First-principles data

LAK run on Rh₃S₈ (R3̄, rhombohedral), Br atom occupying a S lattice site (Br_S) (4-fold site), site fraction 1/24 finished: electronic DOS in a window of about ±0.4 eV centered on the Fermi energy = 0.252 states/eV per atom
r²SCAN run on VFe2Sn2Pb (Cmmm) finished: electronic DOS in a window of about ±0.4 eV centered on the Fermi energy = 0.576 states/eV per atom, spin polarization near the Fermi level = 0.23 %, maximum spin magnetic moment on a single atom = 2.630 μB, mixing energy relative to VFe₂Sn₃ and VFe₂Pb₃ in the Cmmm structure = -11.65 meV atom⁻¹
GFN1-xTB (tight binding) run on Nb₃SnS₆ (P6₃22, hexagonal) finished: electronic DOS in a window of about ±0.4 eV centered on the Fermi energy = 0.801 states/eV per atom
r²SCAN run on Mg₃Y₃Ir₂Au (P6̄2m, hexagonal) finished: electronic DOS in a window of about ±0.4 eV centered on the Fermi energy = 0.587 states/eV per atom
EV93 run on Ru₇Co (P6̄m2, hexagonal), Fe atom occupying a Ru lattice site (Fe_Ru) (site 4 of 4), 14.3% Fe substitution finished: electronic DOS in a window of about ±0.4 eV centered on the Fermi energy = 0.993 states/eV per atom, spin polarization near the Fermi level = -14.83 %, net spin magnetisation per cell = 3.563 μB, maximum spin magnetic moment on a single atom = 2.406 μB
r2SCAN+SOC run on Hf2GaN (R3m) finished: electronic DOS in a window of about ±0.4 eV centered on the Fermi energy = 0.322 states/eV per atom
r2SCAN+SOC run on La₂Pd₂Cu (Immm, orthorhombic), neutral Cu vacancy (V_Cu), 40-atom simulation cell finished: electronic DOS in a window of about ±0.4 eV centered on the Fermi energy = 0.732 states/eV per atom
HSE run on HfNbO₄ (P4̄2₁m, tetragonal), neutral Nb vacancy (V_Nb), 24-atom simulation cell (remark: doubtful: a missing or small moment may come from starting with too little spin, or none) finished: electronic DOS in a window of about ±0.4 eV centered on the Fermi energy = 0.275 states/eV per atom
r²SCAN run on Ag₃Cu₄ (P1, triclinic) finished: electronic DOS in a window of about ±0.4 eV centered on the Fermi energy = 0.278 states/eV per atom
HSE run on ScTiCu₄Al₂ (P4/mmm, tetragonal) finished: electronic DOS in a window of about ±0.4 eV centered on the Fermi energy = 0.229 states/eV per atom
HSE12 run on Sr₄Mg₃ (Cmmm, orthorhombic), Cu atom occupying a Mg lattice site (Cu_Mg), site fraction 1/12 finished: electronic DOS in a window of about ±0.4 eV centered on the Fermi energy = 0.788 states/eV per atom
HSE run on Mg₂IrZn₂ (C2/c, monoclinic), In atom occupying a Zn lattice site (In_Zn), site fraction 1/12 finished: electronic DOS in a window of about ±0.4 eV centered on the Fermi energy = 0.283 states/eV per atom
r2SCAN+SOC run on TiMo₂Si₂C₅ (R3m, rhombohedral), neutral Ti vacancy (V_Ti), 40-atom simulation cell finished: electronic DOS in a window of about ±0.4 eV centered on the Fermi energy = 0.345 states/eV per atom
r2SCAN+SOC run on ZrAgZnSn (Pmmm, orthorhombic) finished: electronic DOS in a window of about ±0.4 eV centered on the Fermi energy = 0.338 states/eV per atom
GGA-PBEsol run on Sc₄Pt₂PdAg (R3̄m, rhombohedral), neutral Ag vacancy (V_Ag), 32-atom simulation cell finished: electronic DOS in a window of about ±0.4 eV centered on the Fermi energy = 0.732 states/eV per atom
DFT-LDA run on ScAlGe (P4/nmm, tetragonal) finished: electronic DOS in a window of about ±0.4 eV centered on the Fermi energy = 0.517 states/eV per atom
GGA-PBEsol run on CaIr₄Si₂ (P4₂/mnm, tetragonal) finished: electronic DOS in a window of about ±0.4 eV centered on the Fermi energy = 0.656 states/eV per atom, polycrystalline shear modulus in the Voigt-Reuss-Hill approximation = 87.51 GPa, Hill Young's modulus E_H = 231.9 GPa, second-order elastic constant C11 = 297.1 GPa, second-order elastic constant C12 = 199.1 GPa, second-order elastic constant C13 = 154.3 GPa
GGA-PBEsol run on titanium trialuminide (I4/mmm, tetragonal), Hg atom occupying an Al lattice site (Hg_Al) (site 1 of 5), 8.33% Hg substitution finished: electronic DOS in a window of about ±0.4 eV centered on the Fermi energy = 0.437 states/eV per atom
GGA-PBEsol run on ordered In₀.₂₅Ga₀.₇₅P₀.₇₅Sb₀.₂₅ (Pmm2, orthorhombic), Sn atom occupying a Sb lattice site (Sn_Sb), site fraction 1/4 finished: electronic DOS in a window of about ±0.4 eV centered on the Fermi energy = 0.086 states/eV per atom
GAM run on MgSc2Pd4Sn (R-3m), neutral Sc-on-Pd antisite (next to 3 Mg, 6 Pd, 4 Sc and 1 Sn), 32-atom cell finished: electronic DOS in a window of about ±0.4 eV centered on the Fermi energy = 0.565 states/eV per atom
r²SCAN run on palladium silicide (P31m, trigonal), As atom occupying a Pd lattice site (As_Pd) (4-fold site), site fraction 1/18 finished: electronic DOS in a window of about ±0.4 eV centered on the Fermi energy = 0.225 states/eV per atom
MS0 run on MgLa4Zn (P4/mmm), Ca substituting for Mg, 1 in 4 finished: electronic DOS in a window of about ±0.4 eV centered on the Fermi energy = 1.210 states/eV per atom
HISS run on LaSn₂Sb (P4/mmm, tetragonal), Ge atom occupying a Sb lattice site (Ge_Sb), site fraction 1/8 finished: electronic DOS in a window of about ±0.4 eV centered on the Fermi energy = 0.487 states/eV per atom
HSEsol run on LaNi₆Cu₆ (C2/m, monoclinic) finished: electronic DOS in a window of about ±0.4 eV centered on the Fermi energy = 0.382 states/eV per atom